thallium bismuth ditelluride (Fd3̄m, cubic) / derived from perturbation theory for the dielectric response (r²SCAN) / maximum principal refractive index n_max: 5.03 / ⟨Z*⟩(Bi): 7.24 e